First-principles data

Ti_6 on low-temperature (α) cristobalite SiO2(101), 4.9 F·nm⁻², lowest-energy non-flat-lying structure by r2SCAN+rVV10 (remark: an atom lies within the surface) -> shortest Ti-Ti internuclear distance in the cluster 2.39 angstrom, minimum distance to surface F atoms 2.03 angstrom, net Bader charge of the cluster 2.79 e, μ_spin(cluster), Hirshfeld 4.0 Bohr magnetons, cluster–support adhesion energy, E_adh (gas-phase cluster fixed in the adsorbed geometry as reference, positive for binding) 4.13 eV
one tantalum atom on an unsupported 1H-phase MoSe2 monolayer with one selenium vacancy on the upper side by rev-vdW-DF2 on r2SCAN+rVV10 geometries (remark: not checked against measurements; the path crosses beside the opening; from below, a trap on the path costs more to leave; assumes that the spin changes freely; this method shows no barrier at that structure) -> activation energy for passing through the sheet from below, starting from the landing site -0.02 eV
vacuum-separated HfO2 (101) slab containing 6 cation planes and constructed from the tetragonal structure (space group P42/nmc), indexed on a 3.6 × 3.6 × 5.2 Å cell, bare, doped with 1 Ta for Hf and 1 N for O per 45 Å² cell, dopants in the outermost cation layer by r2SCAN+rVV10 (remark: not checked against measurements; the doped film is only metastable) -> mean effective coordination number (ECoN) of Ta 5.5, average Ta bond length 1.998 angstrom, mean Ta Bader charge 2.92 e, mean number of cations bound to N 4, average N bond length 2.180 angstrom, mean N Bader charge -1.66 e
O_i in a-InGaZnO4 (quench rate 3 K/ps), average over sites by DFT-HSE06 (remark: a learned potential made the glass; not checked against measurements, and a related check on crystals missed; the RPA puts such levels lower in energy) -> E_c − ε(0/2-) 0.94 eV
conversion of adsorbed Hf(NH3)I3 to adsorbed Hf(NH2)(HI)I2 on the Hf/N-terminated HfN(100) surface by harmonic transition-state theory on rev-vdW-DF2 (remark: this method missed its lab check on barriers; the program warned about an electronic state) -> log10 of the forward rate constant in s⁻¹ at 200 °C -2.2, log10 of the forward rate constant in s⁻¹ at 300 °C 0.5, log10 of the forward rate constant in s⁻¹ at 400 °C 2.4, decadic logarithm of the backward rate coefficient in s⁻¹ at 300 °C 6.7
Mo1 P1 in P-6m2, freestanding [0001]-oriented nanowire, 1.56 nm in diameter,, 42 atoms per unit cell, composition Mo21P21, T = 300 K, transport along the wire axis by DFT-r2SCAN (remark: not checked against measurements; magnetic here, unlike the bulk, perhaps spuriously; functionals differ widely on its moments; its moments gain little, and may vanish with more k-points; the k-mesh may miscount a channel) -> Sharvin conductance at a Fermi-level offset of -0.2 eV 14.2 G₀, Sharvin conductance at a Fermi-level offset of -0.1 eV 12.6 G₀, Sharvin conductance at a Fermi-level offset of +0.1 eV 10.7 G₀, Sharvin conductance at a Fermi-level offset of +0.2 eV 11.2 G₀
Sr4Ti3O10 (Ruddlesden-Popper), (001) film clamped to the lattice of SrMoO3, space group Aea2 by DFT-PBEsol (remark: not checked against measurements) -> calculated electronic band gap 2.08 eV
anatase TiO2 co-doped with 1 Be and 2 Ta on Ti sites per 16 formula units, lowest-energy config. found, stress σ = 0, s.g. P1 by r2SCAN+rVV10 (remark: not checked against measurements) -> average Ta bond length 1.960 angstrom, minimum bond length around Ta 1.861 angstrom, CN_eff(Ta) 5.7, maximum displacement of tantalum atoms from their ideal sites 0.17 angstrom, average Ti bond length 1.946 angstrom, minimum bond length around Ti 1.848 angstrom
the gas-phase dissociative ionization e⁻ + SiOFBr → SiFBr⁺ + O + 2 e⁻ by ωB97M-V//ωB97X-D3(BJ) (remark: not checked against measurements) -> thermochemical threshold at 0 K 15.16 eV
4H-SiC in P6_3mc, cobalt-on-silicon substitution, Si_h site, net magnetic moment 1 μB at q = 0 and 2 μB at q = -1, not the lowest-energy form but a metastable one at q = -1 by DD-r2SCAN (remark: such values missed their lab check) -> vertical transition energy for radiative electron capture, initial charge state 0 1.73 eV, vertical absorption energy for exciting an electron from the defect at charge -1 to the conduction band 2.41 eV, vertical luminescence energy for valence-band hole capture, initial defect charge -1 1.09 eV, vertical photoionisation energy for hole release from charge state 0 1.77 eV
bare Cu(111), acetic acid adsorbed, 0.88 nm² cell by r2SCAN+rVV10 -> E_ads of the molecule (negative = bound) -0.67 eV
CoSi2 in Fm-3m, free-standing 0.71 nm thick (100) film, 5 atomic layers, both faces Si-terminated, with 7.1 N atoms/nm² adsorbed in an ordered layer on the top face by DFT-r2SCAN (remark: this method missed its lab check on elements' work functions) -> work function Φ averaged over both faces 4.85 eV